Relaxed structures from a DFT study of these cases:
- an O vacancy with added 2 H near the interface of SiO2 on Si(001) (model 2)
- an O vacancy near the interface of SiO2 on Si(001) (model 2)

They can include metastable forms and reference structures, such as a clean host or a free molecule. Learned potentials proposed many of the starting structures, and made any amorphous part.

A periodic cell (H8O83Si167, charge +1, net moment 1 μB), relaxed in HSE06:
258
Lattice="12.1738 0 0 0 12.1738 0 0.0833 -0.0539 29.9199" pbc="T T T"
H 12.073 8.158 0.075
Si 9.028 6.947 0.272
Si 7.014 10.742 0.567
Si 4.099 5.25 0.709
O 7.811 7.917 0.732
Si 0.928 0.398 0.848
O 8.589 5.562 0.975
Si 10.05 3.003 1.128
O 3.896 6.803 1.097
Si 11.135 7.744 1.129
H 3.515 1.222 1.19
O 2.042 11.423 1.175
Si 4.902 1.753 1.258
Si 0.007 4.089 1.254
Si 10.906 11.631 1.289
O 2.988 9.097 1.912
Si 7.297 8.851 1.99
Si 6.149 0.051 2.236
Si 1.129 2.329 2.315
Si 8.732 4.58 2.274
Si 4.738 3.754 2.398
Si 3.544 7.653 2.442
Si 9.924 1.14 2.509
Si 12.046 6.062 2.49
Si 10.991 9.646 2.494
Si 2.514 10.559 2.477
Si 5.584 8.005 3.541
Si 6.738 4.263 3.561
Si 9.031 9.188 3.646
Si 4.358 11.49 3.63
Si 7.933 0.654 3.655
Si 2.955 2.995 3.693
Si 1.795 6.67 3.715
Si 10.274 5.452 3.849
Si 0.638 10.214 3.846
Si 11.651 1.807 3.892
Si 6.137 6.122 4.91
Si 3.684 1.156 4.982
Si 7.315 2.47 5.005
Si 4.943 9.716 5.037
Si 8.5 10.992 5.035
Si 2.396 4.831 5.055
Si 9.643 7.348 5.059
Si 0.056 12.1 5.139
Si 10.981 3.648 5.173
Si 1.228 8.421 5.179
Si 4.298 5.469 6.306
Si 1.904 0.556 6.419
Si 5.494 1.819 6.352
Si 9.122 3.023 6.432
Si 7.866 6.693 6.412
Si 11.509 7.879 6.438
Si 3.11 9.087 6.408
Si 6.716 10.352 6.412
Si 10.347 11.533 6.411
Si 0.628 4.264 6.492
Si 6.112 0.004 7.733
Si 4.895 3.65 7.708
Si 3.691 7.26 7.735
Si 9.755 1.186 7.763
Si 1.268 2.392 7.767
Si 8.515 4.862 7.765
Si 12.156 6.082 7.817
Si 7.294 8.521 7.765
Si 10.953 9.721 7.78
Si 2.495 10.913 7.769
Si 7.937 0.573 9.102
Si 11.605 1.768 9.108
Si 3.087 3.031 9.105
Si 6.702 4.233 9.114
Si 10.336 5.448 9.149
Si 1.85 6.709 9.11
Si 5.48 7.897 9.113
Si 9.124 9.109 9.116
Si 0.639 10.324 9.106
Si 4.312 11.559 9.101
Si 2.467 4.872 10.44
Si 3.698 1.193 10.464
Si 7.308 2.376 10.452
Si 10.971 3.586 10.451
Si 6.115 6.082 10.455
Si 9.746 7.306 10.474
Si 1.249 8.528 10.493
Si 4.89 9.738 10.455
Si 8.547 10.936 10.474
Si 0.045 12.125 10.495
Si 1.9 0.549 11.837
Si 5.504 1.779 11.847
Si 9.143 2.939 11.789
Si 0.633 4.24 11.764
Si 4.296 5.477 11.803
Si 7.926 6.711 11.82
Si 11.566 7.929 11.829
Si 3.08 9.173 11.838
Si 6.708 10.346 11.802
Si 10.387 11.492 11.847
Si 1.315 2.429 13.09
Si 8.529 4.807 13.05
Si 12.151 6.06 13.097
Si 3.719 7.334 13.125
Si 9.745 1.121 13.187
Si 4.927 3.648 13.153
Si 7.362 8.579 13.17
Si 6.042 12.097 13.218
Si 11.004 9.711 13.293
Si 2.475 10.932 13.306
Si 1.825 6.733 14.342
Si 11.672 1.771 14.378
Si 10.297 5.408 14.416
Si 7.884 0.467 14.535
Si 3.116 3.037 14.49
Si 6.772 4.263 14.482
Si 5.549 7.966 14.497
Si 9.143 9.122 14.64
Si 0.656 10.316 14.702
Si 4.293 11.5 14.73
Si 11.061 3.587 15.687
Si 2.564 4.99 15.664
Si 7.412 2.401 15.76
Si 6.388 6.197 15.776
Si 9.422 7.087 15.817
Si 0.084 0.115 15.92
Si 1.179 8.335 15.933
Si 3.701 1.283 15.961
Si 4.876 9.583 16.105
Si 8.492 10.922 16.083
O 7.898 6.635 16.41
Si 9.462 2.385 16.881
Si 0.63 4.522 16.932
Si 4.253 6.056 16.973
Si 10.193 0.136 17.066
Si 11.485 7.309 17.081
Si 5.603 2.038 17.167
Si 3.221 8.225 17.247
Si 1.817 0.936 17.33
O 12.103 5.874 17.584
Si 6.746 10.025 17.557
O 5.408 3.407 18.041
H 2.172 11.998 18.245
O 6.126 1.028 18.369
O 11.281 8.166 18.444
Si 1.501 3.048 18.485
Si 4.317 4.454 18.653
H 8.998 4.242 18.934
O 2.989 8.499 18.855
O 2.964 3.61 18.968
Si 6.039 11.717 19.039
O 9.852 10.216 19.256
Si 10.533 11.681 19.274
O 8.812 7.887 19.41
Si 7.276 8.475 19.391
H 7.192 2.173 19.474
Si 10.223 8.678 19.527
O 6.257 7.216 19.61
O 4.553 11.497 19.638
O 0.558 3.037 19.812
O 12.069 11.683 19.814
O 7.917 2.227 20.142
O 4.928 4.978 20.061
Si 8.956 3.638 20.259
O 7.062 11.91 20.32
O 9.678 0.3 20.427
Si 2.913 8.344 20.463
H 7.117 9.334 20.589
Si 5.348 6.404 20.696
O 2.304 0.059 20.809
O 10.307 2.974 20.774
Si 8.212 0.666 20.902
O 1.419 7.946 20.92
O 10.962 8.638 20.944
O 4.012 7.268 20.995
Si 3.64 11.316 20.965
O 3.246 9.77 21.124
Si 11.893 2.807 21.152
Si 0.721 12.123 21.151
O 8.266 4.604 21.308
O 0.087 1.336 21.687
Si 12.184 7.916 21.711
O 11.717 6.376 21.805
O 6.204 6.026 22.03
O 4.521 11.723 22.241
H 8.13 0.897 22.336
O 12.177 3.852 22.321
O 0.59 11.023 22.293
Si 7.217 4.863 22.531
O 6.506 3.433 22.817
Si 11.924 5.299 22.977
O 0.092 8.655 23.154
Si 12.188 10.225 23.561
Si 4.572 -0.014 23.793
O 4.935 1.552 23.782
O 8.061 5.272 23.841
O 1.052 5.763 23.778
O 10.675 10.753 23.804
O 10.664 5.339 23.964
Si 6.043 2.638 24.167
O 3.123 11.891 24.443
O 5.699 11.368 24.613
Si 9.358 4.812 24.717
O 9.493 3.197 24.768
O 8.181 10.624 24.795
O 7.287 1.872 24.873
O 0.942 10.493 24.859
O 5.514 6.347 24.991
O 6.299 8.856 24.975
Si 9.696 11.097 25.05
O 5.393 3.736 25.131
O 3.151 5.212 25.07
O 9.612 0.544 25.22
Si 1.569 5.396 25.249
Si 6.701 10.368 25.371
Si 8.797 1.922 25.48
Si 2.35 10.969 25.513
Si 4.658 5.096 25.555
O 0.884 3.978 25.668
Si 6.004 7.584 25.909
O 3.265 9.702 25.919
O 9.243 5.456 26.191
O 1.207 6.625 26.234
O 10.294 10.2 26.246
O 2.858 2.469 26.53
O 7.345 7.209 26.723
Si 1.33 2.908 26.809
O 0.4 1.561 26.879
O 2.097 11.764 26.887
O 4.828 7.914 26.962
O 6.628 10.533 26.994
O 8.755 2.216 27.058
H 3.56 2.58 27.177
O 4.683 5.157 27.166
Si 8.244 6.02 27.337
Si 3.696 8.995 27.32
O 11.986 8.51 27.533
Si 1.051 7.433 27.63
Si 11.095 9.879 27.604
Si 0.867 0.228 27.709
O 7.264 4.801 27.778
O 11.976 11.207 27.891
O 2.393 8.287 27.956
O 5.394 2.902 28.106
O 1.165 3.69 28.192
Si 5.734 4.492 28.183
O 5.479 0.283 28.296
O 4.389 10.051 28.345
Si 5.806 10.859 28.384
O 9.264 0.157 28.546
Si 8.852 1.72 28.578
O 9.085 6.608 28.584
O 0.89 6.275 28.766
O 9.967 9.791 28.781
Si 5.832 1.664 29.071
O 1.264 0.725 29.197
O 7.424 1.817 29.317
Si 1.294 4.793 29.343
O 9.842 2.653 29.441
O 5.471 5.103 29.642
Si 9.373 11.092 29.623
O 2.853 4.748 29.822

A periodic cell (H8O83Si167), relaxed in HSE06:
258
Lattice="12.1738 0 0 0 12.1738 0 0.0833 -0.0539 29.9199" pbc="T T T"
H 12.058 8.17 0.078
Si 9.017 6.951 0.278
Si 7.007 10.74 0.567
Si 4.101 5.249 0.712
Si 0.924 0.398 0.848
O 7.797 7.909 0.752
O 8.594 5.556 0.97
Si 10.048 2.999 1.129
O 3.898 6.804 1.097
Si 11.125 7.746 1.132
H 3.512 1.222 1.192
O 2.04 11.423 1.174
Si 4.899 1.752 1.256
Si 0.004 4.086 1.258
Si 10.903 11.629 1.289
O 2.985 9.097 1.908
Si 7.288 8.856 2
Si 6.145 0.05 2.233
Si 1.127 2.327 2.316
Si 8.732 4.577 2.272
Si 4.737 3.752 2.398
Si 3.541 7.654 2.44
Si 9.922 1.137 2.509
Si 12.042 6.063 2.488
Si 10.987 9.648 2.497
Si 2.512 10.559 2.475
Si 5.578 8.007 3.542
Si 6.737 4.263 3.557
Si 9.027 9.191 3.647
Si 4.356 11.489 3.627
Si 7.93 0.655 3.65
Si 2.954 2.994 3.691
Si 1.793 6.669 3.71
Si 10.272 5.453 3.846
Si 0.637 10.214 3.843
Si 11.649 1.805 3.891
Si 6.135 6.122 4.904
Si 3.684 1.156 4.978
Si 7.315 2.47 5
Si 2.394 4.831 5.049
Si 4.941 9.718 5.035
Si 8.499 10.996 5.032
Si 9.641 7.348 5.054
Si 0.056 12.1 5.136
Si 10.98 3.649 5.168
Si 1.228 8.421 5.173
Si 5.495 1.818 6.345
Si 4.298 5.468 6.298
Si 1.905 0.555 6.414
Si 9.122 3.023 6.426
Si 7.864 6.693 6.404
Si 11.509 7.878 6.43
Si 3.109 9.087 6.402
Si 6.717 10.353 6.406
Si 10.347 11.533 6.405
Si 0.628 4.264 6.484
Si 6.116 0.005 7.726
Si 4.897 3.65 7.699
Si 3.694 7.26 7.725
Si 9.757 1.186 7.756
Si 1.269 2.393 7.759
Si 8.514 4.864 7.754
Si 12.156 6.083 7.808
Si 7.297 8.522 7.756
Si 10.954 9.72 7.771
Si 2.497 10.913 7.762
Si 7.94 0.573 9.094
Si 11.607 1.768 9.099
Si 3.089 3.032 9.094
Si 6.704 4.231 9.104
Si 10.333 5.45 9.135
Si 1.853 6.71 9.097
Si 5.484 7.896 9.1
Si 9.128 9.108 9.107
Si 0.641 10.322 9.095
Si 4.316 11.557 9.09
Si 3.705 1.192 10.447
Si 7.312 2.376 10.442
Si 10.966 3.589 10.433
Si 2.472 4.875 10.425
Si 6.12 6.082 10.441
Si 4.895 9.735 10.441
Si 9.75 7.307 10.464
Si 1.253 8.527 10.481
Si 8.552 10.935 10.464
Si 0.051 12.124 10.482
Si 0.629 4.249 11.735
Si 1.91 0.545 11.817
Si 5.507 1.779 11.834
Si 9.148 2.937 11.779
Si 4.303 5.479 11.787
Si 7.931 6.707 11.808
Si 11.573 7.927 11.818
Si 3.086 9.17 11.822
Si 6.712 10.343 11.786
Si 10.396 11.489 11.834
Si 1.312 2.435 13.043
Si 8.536 4.805 13.04
Si 4.934 3.654 13.134
Si 12.157 6.06 13.087
Si 3.725 7.332 13.113
Si 9.753 1.116 13.174
Si 7.365 8.577 13.154
Si 6.046 12.093 13.198
Si 11.014 9.71 13.28
Si 2.49 10.93 13.288
Si 11.696 1.768 14.348
Si 1.833 6.732 14.334
Si 3.097 3.059 14.439
Si 10.311 5.391 14.406
Si 7.885 0.454 14.512
Si 6.782 4.249 14.471
Si 5.553 7.968 14.484
Si 9.149 9.116 14.618
Si 0.673 10.316 14.683
Si 4.297 11.509 14.717
Si 7.427 2.38 15.741
Si 11.081 3.564 15.67
Si 2.567 4.992 15.659
Si 6.395 6.193 15.755
Si 9.432 7.081 15.795
Si 0.102 0.113 15.896
Si 3.69 1.323 15.892
Si 1.195 8.339 15.92
Si 4.895 9.587 16.1
Si 8.494 10.906 16.062
O 7.908 6.632 16.377
Si 9.483 2.347 16.867
Si 0.631 4.522 16.935
Si 10.214 0.096 17.028
Si 4.269 6.057 16.963
Si 5.588 2.043 17.108
Si 11.491 7.323 17.062
Si 3.239 8.227 17.244
Si 1.835 0.958 17.299
O 12.108 5.888 17.562
Si 6.763 10.009 17.56
O 5.423 3.414 17.971
O 5.912 0.877 18.166
H 2.219 12.018 18.202
H 9.39 2.785 18.264
O 11.286 8.213 18.4
Si 1.535 3.062 18.49
Si 4.37 4.449 18.637
O 3.007 3.621 18.933
O 3.004 8.492 18.853
Si 6.024 11.704 19.023
H 8.892 4.464 19.174
O 9.846 10.24 19.276
Si 10.5 11.721 19.274
O 8.842 7.891 19.394
Si 7.305 8.472 19.382
Si 10.239 8.704 19.509
O 6.288 7.216 19.617
O 4.562 11.395 19.658
O 12.048 11.713 19.801
O 0.665 3.051 19.851
O 4.971 4.976 20.046
O 7.061 12.015 20.23
O 9.645 0.395 20.346
O 7.937 2.368 20.342
Si 8.919 3.664 20.395
Si 2.926 8.319 20.462
H 7.15 9.35 20.568
O 10.399 3.114 20.738
Si 5.385 6.395 20.698
O 2.3 0.033 20.791
Si 8.17 0.839 20.843
O 1.436 7.885 20.906
O 11 8.639 20.913
O 4.038 7.255 20.986
Si 3.629 11.28 20.968
Si 0.711 -0.029 21.133
Si 11.927 2.849 21.156
O 3.209 9.739 21.156
O 8.42 4.665 21.555
O 0.101 1.361 21.681
Si 12.199 7.9 21.695
O 11.706 6.373 21.814
O 6.224 6.037 22.045
H 8.116 0.753 22.306
O 0.57 11.049 22.285
O 4.495 11.701 22.254
O 0.073 3.856 22.364
Si 7.237 4.897 22.616
O 6.479 3.485 22.878
Si 11.905 5.296 22.987
O 0.112 8.662 23.129
Si 12.187 10.228 23.54
Si 4.569 -0.016 23.792
O 4.931 1.549 23.785
O 1.004 5.801 23.82
O 10.671 10.735 23.811
O 7.981 5.306 24.002
O 10.623 5.332 23.952
Si 6.025 2.646 24.186
O 3.126 11.896 24.465
O 5.693 11.366 24.621
O 9.476 3.199 24.787
Si 9.34 4.816 24.752
O 0.939 10.491 24.847
O 8.178 10.597 24.808
O 7.261 1.877 24.909
O 5.459 6.346 24.998
O 6.279 8.848 24.978
Si 9.688 11.091 25.045
O 3.114 5.191 25.102
O 9.592 0.536 25.224
O 5.345 3.71 25.179
Si 1.535 5.4 25.27
Si 6.692 10.359 25.367
Si 8.78 1.918 25.48
Si 2.339 10.967 25.511
Si 4.626 5.085 25.572
O 0.843 3.983 25.689
Si 5.987 7.572 25.907
O 3.25 9.699 25.933
O 9.293 5.445 26.245
O 1.198 6.625 26.27
O 10.292 10.207 26.256
O 2.82 2.444 26.536
O 7.338 7.185 26.7
Si 1.301 2.908 26.817
O 0.369 1.563 26.898
O 2.07 11.758 26.888
O 4.832 7.921 26.982
O 6.62 10.523 26.996
O 8.755 2.207 27.064
H 3.539 2.602 27.152
O 4.67 5.166 27.185
Si 8.247 6.017 27.339
Si 3.692 8.997 27.331
O 11.983 8.518 27.556
Si 11.085 9.882 27.612
Si 0.85 0.229 27.715
Si 1.047 7.439 27.656
O 7.263 4.801 27.787
O 11.96 11.21 27.919
O 2.394 8.289 27.98
O 5.392 2.905 28.111
O 1.163 3.694 28.203
Si 5.732 4.495 28.186
O 5.484 0.284 28.299
O 4.38 10.059 28.355
Si 5.802 10.858 28.381
O 9.255 0.154 28.558
Si 8.848 1.718 28.581
O 9.063 6.633 28.593
O 0.889 6.283 28.797
O 9.954 9.786 28.789
Si 5.833 1.667 29.07
O 1.261 0.728 29.201
O 7.423 1.821 29.326
O 9.844 2.648 29.444
Si 1.293 4.794 29.354
O 5.474 5.1 29.65
Si 9.365 11.088 29.629
O 2.852 4.745 29.833
